crystal	symmetry	case	method	remark	b(⁹¹Zr) (axial hf coupling, A∥ = a + 2b) [MHz]
ordered Hf0.5Zr0.5O2	No. 7	Sb substituting for Hf (SbHf), polar orthorhombic phase, Hf and Zr in alternate (001) planes, charge -2, spin 1/2, about C1 symmetry, nucleus: Zr with 7 O at 2.08 to 2.29 Å, 3.33 Å from the atom with the most spin	r2SCAN on HSE06 geometries	hardly checked against measurements for such a metal; this charge is never the stable one; a lower, rearranged state exists; the orbital term is left out, and may be large; the isotropic part lacks core polarization; in a test radical the isotropic part was over 25% off the all-electron value	-8.03
monoclinic ZrO2	No. 14	Ti substituting for Zr (TiZr), charge +1, spin 1/2, about C1 symmetry, nucleus: Zr with 7 O at 2.04 to 2.26 Å, 2.26 Å from the atom with the most spin	PBEsol on HSE06 geometries	hardly checked against measurements for such a metal; a lower, rearranged state exists; the isotropic part lacks core polarization	0.22